rhombohedral yttrium oxyfluoride (R-3m), substitutional vanadium on the Y site
functional: HSE
d_min(V–O), q = -1: 2.09 Å
off-centre displacement of the V atom at charge -1: 0.26 Å
d_min(V–O), q = -2: 2.07 Å
off-centre displacement of the V atom at charge -2: 0.93 Å
d_min(V–O), q = -3: 2.07 Å
off-centre displacement of the V atom at charge -3: 0.96 Å

rhombohedral PZT 50/50 (R3m), substitutional vanadium on the Ti site
functional: HSE
remark: this charge state isn't settled
d_min(V–O), q = -3: 1.95 Å
off-centre displacement of the V atom at charge -3: 0.11 Å

rhombohedral LaAlO3 (R-3c), vanadium (V, which isn't a vacancy) on Al's site
functional: DD-RSH-CAM
d_min(V–O), q = +2: 1.85 Å
off-centre displacement of the V atom at charge +2: 0.00 Å
d_min(V–O), q = +1: 1.86 Å
off-centre displacement of the V atom at charge +1: 0.00 Å
d_min(V–O), q = 0: 1.97 Å
off-centre displacement of the V atom at charge 0: 0.00 Å

Y3Al5O12 garnet, substitutional vanadium on the Y site
functional: DD-RSH-CAM
d_min(V–O), q = -1: 2.17 Å
off-centre displacement of the V atom at charge -1: 0.44 Å
d_min(V–O), q = -2: 2.18 Å
off-centre displacement of the V atom at charge -2: 0.10 Å

rutile germanium oxide, substitutional vanadium on the Ge site
functional: r²SCAN
d_min(V–O), q = +1: 1.86 Å
off-centre displacement of the V atom at charge +1: 0.00 Å
d_min(V–O), q = 0: 1.91 Å
off-centre displacement of the V atom at charge 0: 0.00 Å
d_min(V–O), q = -1: 1.95 Å
off-centre displacement of the V atom at charge -1: 0.00 Å

tetragonal barium titanium oxide, substitutional vanadium on the Ti site
functional: DD-RSH-CAM
remark: the perfect host is probably unstable at 0 K
d_min(V–O), q = -3: 2.01 Å
off-centre displacement of the V atom at charge -3: 0.10 Å